Simulation summary

crystal  space group  case  functional  remark  result
an adatom of H on free-standing monolayer MoS2 (2H) under 2% biaxial tension  -  -  r2SCAN+rVV10  not checked against measurements  binding energy of the free neutral atom to the sheet (positive if bound) 0.85 eV
gas-phase dissociative electron attachment e⁻ + GaMe2(GeH3) → GaMe2⁻ + GeH3  -  -  B2GP-PLYP-D3(BJ)//ωB97X-D3(BJ)  not checked against measurements  thermochemical threshold energy at 0 K 2.01 eV
HfZrO4  Pc  interstitial N, polar orthorhombic phase, Hf and Zr in alternate (001) planes, charge -2, spin 1/2, about C1 symmetry, nucleus: O with 2 Zr at 2.03 to 2.61 Å and 2 Hf at 2.08 to 2.15 Å, 2.55 Å from the atom with the most spin  HSE  this charge is never the stable one  isotropic ¹⁷O hyperfine coupling a -11.5 MHz; axial ¹⁷O hyperfine coupling b (A∥ = a + 2b) -4.01 MHz; net spin on the atom (in its Voronoi cell) 0.024 electrons; net s spin on the atom (in its PAW sphere) 0.001 electrons; net p spin on the atom (in its PAW sphere) 0.018 electrons
dissociation step *SiF3CH3 → *CH3 + *SiF3 on the (0001) facet of Ru  -  -  rev-vdW-DF2  this method missed its lab check  activation barrier from the adsorbed reactant 0.77 eV; energy of the transition state relative to the gas-phase reactant 0.47 eV
gaseous Ru(Me-amd)2⁺  -  doublet, cation of: bis(N,N'-dimethylacetamidinato)ruthenium  r2SCAN-D4//ωB97X-D3(BJ)  a ground state's spin is unsure  electronic energy of the quartet relative to the doublet -0.07 eV
ZnInGaO4  #160  Mn_i center  r2SCAN with HSE06 band edges  a lower state may be missing; a further charge may be stable  lowest stable charge 1 e
alpha-Ga2O3  -  C_O center, 1E20 defects/cm3 of charge +4, C shifted off its lattice site (interstitial-like, adjacent vacancy), no phonon scattering by carriers, direction-averaged  r2SCAN + T-matrix and Boltzmann transport  this method missed its lab check on dopants that give free carriers; the defect's scattering is probably a little low  reduction of the lattice thermal conductivity at 300 K 39 %; added thermal resistivity at 300 K 39 m K/kW
SiCl2 adsorbed on δ-Ni2Si(100) (b < a < c setting) with Ni termination  -  -  rev-vdW-DF2  -  zero-point energy change on adsorption 0.04 eV; net Bader charge on the adsorbate 0.04 e; work function change on adsorption (one adsorbate per 1.05 nm²) 0.24 eV; highest harmonic wavenumber of the adsorbate 499 cm-1
CH3C(CH3)NH on N/Ti-terminated TiN(100)  -  -  RPBE//rev-vdW-DF2  the same calculation in rev-vdW-DF2 missed its lab check  adsorption energy (negative if bound) -0.27 eV; formation energy (against CH4(g), NH3(g) and H2(g)) 3.21 eV
Pca2₁ HfO2 with 6.25% Al on cation sites, compensated by vacancies on 1.56% of O sites  -  zero external stress, single Hf30Al2O63 SQS cell, concerted ferroelectric switching via tetragonal geometry  DFT-LDA  not checked against measurements; the tetragonal structure is distorted  switching barrier 60.0 meV per formula unit; energy of the reversed state relative to the start, with the dopants left in place 37.5 meV per formula unit; spontaneous polarization (half the charge switched along c) 48.3 μC/cm²
hcp Co  -  Pt_Co center  GGA-PBEsol  -  local moment on the solute 0.4 μB; change in the total moment from the defect -1.1 μB
loss of F⁻ from CF2ClBr on gas-phase electron attachment to leave neutral CFClBr  -  -  ωB97M-V//ωB97X-D3(BJ)  not checked against measurements  thermochemical threshold energy at 0 K 1.58 eV
the reaction Ta(CH3)* → Ta* + CH3* on N-terminated ε-TaN(10-11)  -  -  RPBE//rev-vdW-DF2  this method puts whole depositions too far uphill  reaction energy (each species adsorbed separately) 0.63 eV
adsorbate-free Cu (111) facet  -  surface Cu atom (bonded to 9 Cu, and to Mo of the adsorbate; level with the adsorbate-free surface's top heavy atom) beside the adsorbed product of the step MoO2Cl2 → MoO2Cl* + Cl*, adsorbed at a surface density of 1.14 × 10¹⁴ per cm²  PBEsol ΔSCF on r2SCAN+rVV10 geometries  its lab check passed, but had no case like this; the product may have lower forms  core-level Cu 2p3/2 binding energy (from the Fermi level, calibrated to one measured line) 933.00 eV; core-level Cu 2p3/2 binding-energy shift (relative to the substrate's own line) 0.19 eV
solid Sn(C5H10NO2)4 (C5H10NO2 has SMILES CCN(CC)C(=O)[O-])  -  molecular solid, space group: C2/c, formula units per primitive cell: 2  rev-vdW-DF2  this method missed its lab check on differences between like compounds; this functional's sublimation energies depend on the pseudopotentials  static sublimation energy (no vibrations) 212.0 kJ/mol; sublimation enthalpy at 298 K (estimated as the static energy minus 2RT) 207.1 kJ/mol; energy to separate the crystal into unrelaxed molecules 226.1 kJ/mol; energy change of a free molecule on relaxing from its shape in the crystal -14.0 kJ/mol
bare Mo(110)  -  reaction MoCp2H2 → MoH(C5H5)2* + H* (MoCp2H2 = bis(cyclopentadienyl)dihydridomolybdenum) at a full inhibitor layer of aniline (bound by aniline → C6H6N* + ½ H2; 2.6 per nm²), less one molecule per cell,, 1.54 nm² cell, gas at 10 Pa  transition-state theory on rev-vdW-DF2//r2SCAN+rVV10  not checked against measurements; with estimated vibrations  Arrhenius activation energy of the reaction from the adsorbed state (250 °C) 0.36 eV; log10 of the rate constant of the reaction from the adsorbed state in s⁻¹ (250 °C) 9.7; log10 of the reverse rate constant in s⁻¹ (250 °C) 7.4; log10 of the reaction probability per collision (250 °C) 0.0